First-principles data

(0001) face of AlN with three quarters of its outermost aluminum atoms bound to NH2 and the remainder to NH3, Al atom (bonded to 3 C, and to N of the surface) of intact adsorbed AlEt3, surface concentration Γ = 1.00 nm⁻²
functional: r²SCAN ΔSCF on r²SCAN+rVV10 geometries
remark: its lab check passed, but had no case like this; the slab has an unscreened polarization field
final-state contribution to the Al 2p3/2 core-level shift relative to the substrate peak: 0.28 eV